First-principles data

cubic BaLa$_2$O$_4$ in Fd$\bar{3}$m, no. 227; GGA-PBEsol; static relative permittivity: 18.5
wurtzite boron nitride, +2.25% shear strain between [1-100] and [11-20]; r2SCAN meta-GGA; static relative permittivity: 6.9 [lab value: unstrained BN (cubic): static permittivity 7.1 (polycrystal, 298 K, hot-pressed compact of crystallites, infrared reflectivity oscillator analysis)]
scheelite-type barium tungsten oxide, at 6 GPa; GGA-PBEsol; static relative permittivity: 9.4 [lab value: BaWO4 (I41/a) at ambient pressure: static permittivity 8 (ceramic, microwave frequency)]
tetragonal Cs$_2$NaAsBr$_2$Cl$_4$ in I4/mmm, no. 139; GGA-PBEsol; static relative permittivity: 11.7
trigonal Cs$_2$La$_2$SSe$_3$ in P3m1, no. 156, -0.75% biaxial strain in the (0001) plane; r2SCAN meta-GGA; static relative permittivity: 11.8
monoclinic Rb$_2$BiSbO$_4$ in C2, no. 5; GGA-PBEsol; static relative permittivity: 11.2
tetragonal Cs$_2$SeI$_4$ in I4/mmm, no. 139, +3% biaxial strain in the (001) plane, other dimensions held; r2SCAN meta-GGA; static relative permittivity: 6.8
monoclinic CdMg$_3$ZnS$_2$Te$_3$ in Cm, no. 8, -1.6% biaxial strain in the (001) plane; r2SCAN meta-GGA; static relative permittivity: 8.5